Computed values

| Compound | Case | Functional | Remark | Result |
|---|---|---|---|---|
| gaseous (N,N'-diisopropylacetamidinato)copper dimer ([Cu(iPr-amd)]2) | Cu atom (bonded to 2 N; one of 2 alike), isolated molecule | r²SCAN ΔSCF on r²SCAN+rVV10 geometries | its lab check passed, but lacked some of these elements; less sure for a transition metal in a compound | core-level Cu 2p3/2 binding-energy shift (relative to Cu bonded to 2 O and 2 C in gaseous Cu(hfac)(vtms)) -2.18 eV; initial-state part of the Cu 2p3/2 shift (relative to Cu bonded to 2 O and 2 C in gaseous Cu(hfac)(vtms)) -2.26 eV; final-state (screening) part of the Cu 2p3/2 shift (relative to Cu bonded to 2 O and 2 C in gaseous Cu(hfac)(vtms)) 0.08 eV |
| an O vacancy with 2 N in place of 2 O beside it near the interface of amorphous HfO2 on amorphous In3GaZn2O8 | 0.5 Å into the amorphous In3GaZn2O8 from interface 1 | HSE06 | one site in one model; a metastable level; the glass itself may hold the carrier; a nearby site is lower; a lower state of another sort isn't counted; the defect moves or rebonds away from this site; includes a wider rearrangement of the stack; this method missed its lab check | transition level above valence band of amorphous In3GaZn2O8 (+2/+1) 2.02 eV |
| the gas-phase dissociation IrH → Ir + H | - | CCSD(T)//ωB97X-D3(BJ) | not checked against measurements; includes a large, rough spin-orbit shift | bond dissociation energy at 0 K 3.06 eV |
| a-InGaZnO$_4$ (cooling rate 270 K/ps) | Zn atom (neighbours O at 1.91, 1.95 and 1.96 Å; H at 1.71 Å; nearest metal Zn at 2.81 Å; 1.71 Å from the defect) at interstitial H (charge 0; as H on metal; nearest metals Zn at 1.7 Å, Zn at 1.9 Å, In at 2.7 Å, Ga at 2.9 Å and Ga at 3.1 Å) | r²SCAN | a learned potential made the glass; the structure isn't a minimum in HSE06; the isotropic part lacks core polarization; this form is never the stable one in HSE06 | isotropic ⁶⁷Zn hyperfine coupling 1.1 MHz; principal ⁶⁷Zn hyperfine value (smallest in size) -5.5 MHz; principal ⁶⁷Zn hyperfine value (middle in size) -12.2 MHz; principal ⁶⁷Zn hyperfine value (largest in size) 21.0 MHz |
| the gas-phase dissociative ionization e⁻ + BiF → Bi⁺ + F + 2 e⁻ | - | CCSD(T)//ωB97X-D3(BJ) | not checked against measurements; an atom's spin-orbit lowering may be too small | thermochemical threshold energy at 0 K 11.16 eV |
| near-interface Ga vacancy with 2 added H in an amorphous SiO$_2$/amorphous InGaZnO$_4$ stack | a-InGaZnO$_4$ side of interface 1, d = 2.6 Å | r²SCAN | one site in one model; includes a wider rearrangement of the stack; not checked against measurements | binding energy (positive if bound) relative to 2 free H atoms (charge +1 before and after) 9.99 eV; binding energy (positive if bound) relative to 2 free H atoms (charge -1 before and after) 9.78 eV; binding energy (positive if bound) relative to 2 free H atoms (Fermi level at mid-gap of amorphous InGaZnO4) 9.69 eV; binding energy (positive if bound) relative to 2 free H atoms (Fermi level at the CBM of amorphous InGaZnO4) 8.18 eV |
| surface reaction MoOI$_2$_ads → MoI$_2$_ads + O_ads on single-crystal Mo(110) | - | harmonic transition-state theory on r²SCAN+rVV10//rev-vdW-DF2 | the same calculation in rev-vdW-DF2 missed its lab check on barriers; the saddle has no imaginary mode on a rigid slab | log10 of the forward rate constant in s⁻¹ (200 °C) 11.1; log10 of the forward rate constant in s⁻¹ (300 °C) 11.4; log10 of the forward rate constant in s⁻¹ (400 °C) 11.5 |
| substitutional Co on Al sites at the Σ3 (111)[1-10] STGB in CsCl-structured RuAl | 6.49 solutes per nm² of boundary | PBEsol + Landauer transport | the same calculation in r2SCAN missed its lab check on pure metals' clean boundaries; what a magnetic solute adds depends strongly on the functional; may not be converged; its magnetic state is unsure | specific resistance added to the clean boundary's 0.64 fΩ m²; specific resistance 2.14 fΩ m²; mean electron reflection probability 74.8 %; Landauer conductance per area 0.3497 ×10¹⁵ S/m² |
| H$_2$ adsorbate on Ru(0001) | - | detailed balance with unit sticking on RPBE//rev-vdW-DF2 | the same calculation in rev-vdW-DF2 missed its lab check on binding energies | log10 of the desorption rate constant in s⁻¹ (200 °C) 11.6; log10 of the desorption rate constant in s⁻¹ (300 °C) 12.0; log10 of the desorption rate constant in s⁻¹ (400 °C) 12.3 |
| the gas-phase ligand exchange Ru(C2H5)Cp(CO)2 + AlH3 → RuH(C2H5)(CO)2 + AlH2Cp | - | ωB97M-V//ωB97X-D3(BJ) | - | Eckart tunneling factor at the highest transition state (100 °C) 1; Eckart tunneling factor at the highest transition state (200 °C) 1; Eckart tunneling factor at the highest transition state (300 °C) 1; Eckart tunneling factor at the highest transition state (400 °C) 1 |
| reaction (CF$_3$)$_2$CHOH⁺(g) → (CF$_3$)$_2$COH(g) + H⁺(g) | parent molecule: hexafluoroisopropanol | ωB97M-V//ωB97X-D3(BJ) | not checked against measurements | dissociation energy at 0 K 6.16 eV |
| aqueous Si–Si oxidation with HO$_2$⁻ as the oxidant at the Si(OH)F-Si edge unit of a Si(100) cluster model (ten-atom Si cage, dangling bonds saturated with hydrogen) | 3 extra explicit H2O, [etchant] = 1 M, multistep oxidation pathway | ωB97M-V/SMD//B3LYP-D4 | this method missed its lab check | electronic energy of the reactant complex relative to the separated reactants -86.7 kJ/mol; electronic energy of the intermediate relative to the separated reactants (adduct) -103.8 kJ/mol; electronic energy of the second transition state relative to the separated reactants (Si-O forms, Si-Si breaks, O-O breaks and H transfer) -74.8 kJ/mol; electronic energy of the product complex relative to the separated reactants -605.1 kJ/mol |